Calculated properties

Compound; Symmetry; System; experimental value; Functional; Remark; Result
Ag1 Cu1 In1 Pt1; No. 47; -; -; vdW-DF-cx; -; "density of states within about 0.2 eV of the Fermi level 0.374 states/eV per atom; mean Fermi velocity 7.947 10⁵ m/s"
S1 Te1 Zn2; No. 156; -; ZnS0.5Te0.5 (alloy): band gap 2.36 eV; LDA; -; computed band gap 0.2 eV
F2 Ge1; No. 62; (001) in-plane biaxial strain of +0.75%; -; LDA; doubtful; hole mass (harmonic mean over directions) 6.189 m_e
Be12 Mn1; No. 139; -; -; GGA-PBEsol; -; "density of states within about 0.4 eV of the Fermi level 0.196 states/eV per atom; spin polarisation near the Fermi level -19.68 %; largest spin moment on one atom 1.777 μB"
Pb1 S2 Zn1; No. 156; -; -; HSE06; -; computed band gap 1.4 eV
Pd1 Pt6 Si2; No. 189; -; -; GGA-PBEsol; -; volume 15 Å³ per atom
Ce2 O6 Ti1; No. 164; -; -; PET-OMat-S (machine-learned potential); -; volume 12 Å³ per atom
SiSn; P3m1; -0.5% biaxial strain in the (0001) plane; -; GGA-PBE; -; "lattice constant a 4.264 Å; lattice constant c 14.03 Å; density 4.412 g/cm³; mean distance to the nearest neighbour 2.551 Å; shortest distance from Sn to its first shell of neighbours 2.616 Å; longest distance from Sn to its first shell of neighbours 2.878 Å"
MgCdZn2O4; P3m1; -; -; GGA-PBEsol; -; "elastic constant C13 98.73 GPa; elastic constant C33 197.4 GPa; elastic constant C44 24.84 GPa"
Ge1 Si6 Sn1; No. 160; (0001) in-plane biaxial strain of +3.6%; -; AM05; -; "energy relative to the unstrained cell 30.68 meV/atom; mean in-plane stress, positive in tension 5.800 GPa"
Al1 P1; -; nanosheet; -; PW91; -; lowest optical phonon at the zone centre (negative if imaginary) 50.67 cm⁻¹
Co3 Fe2 Pd3; No. 115; -; -; SevenNet-l3i5 (machine-learned potential); doubtful: it relaxed to a cell whose proportions differ from the given one's by over 8%; "elastic constant C11 213.3 GPa; elastic constant C12 215.6 GPa; elastic constant C13 149.0 GPa; elastic constant C33 206.0 GPa; elastic constant C44 35.52 GPa"
Hf1 Te2; No. 205; -; -; r2SCAN+D3(BJ); -; bulk modulus 73 GPa
C1 N1 Ta1 W1; No. 160; uniaxial [0001] strain of +1.5%; -; GGA-PBEsol; -; "lattice constant a 3.104 Å; lattice constant c 15.44 Å; density 15.11 g/cm³; mean distance to the nearest neighbour 2.135 Å; shortest distance from C to its first shell of neighbours 2.077 Å; longest distance from C to its first shell of neighbours 2.173 Å"
Fe1 La2 O6 Sc1; No. 123; -; -; TPSS; doubtful; largest spin moment on one atom 2.093 μB
Pb1 S3 Se1 Sn3; No. 71; -; -; HSE06; doubtful: it includes the strain energy of another functional's geometry; energy relative to the P4/mmm order -8.259 meV/atom
In2 La1 O6 Y1; No. 156; at p = 9 GPa; -; CHGNet 0.3.0 (machine-learned potential); -; volume 13 Å³ per atom
C5 Si4 Sn1; No. 119; +3.6% [100]/[001] shear strain; -; GFN1-xTB (tight binding); -; "hole mass (harmonic mean over directions) 0.820 m_e; energy relative to the unstrained cell 6.702 meV/atom; shear stress 5.124 GPa"
C2 In2 Li1 Tl1; No. 187; -; -; r²SCAN; without LO-TO splitting; highest zone-center phonon 1410 cm⁻¹
Ag2 Co1 Cu1; No. 40; uniaxial [010] strain of -1%; -; GGA-PBEsol; -; "lattice constant a 4.333 Å; lattice constant b 9.454 Å; lattice constant c 5.431 Å; density 10.10 g/cm³; mean distance to the nearest neighbour 2.563 Å; shortest distance from Cu to its first shell of neighbours 2.486 Å"
La1 O3 Sc1; No. 156; -; -; LDA; -; electron effective mass 1.03 electron masses
Hf1 Si4 Ta2 Ti1; No. 47; at p = 20 GPa; -; PET-OMat-S (machine-learned potential); -; volume 14 Å³ per atom
Al1 In1 O3; No. 194; in the unit cell of InGaO3; -; GGA-PBE; -; "shear modulus (Hill average) 78.41 GPa; Young's modulus (Hill average) 197.2 GPa; elastic constant C11 223.8 GPa; elastic constant C12 88.42 GPa; elastic constant C13 91.31 GPa"
C1 N1 Ta1 Ti1; No. 8; -; -; PET-MAD-S 1.6 (machine-learned potential); -; volume 10 Å³ per atom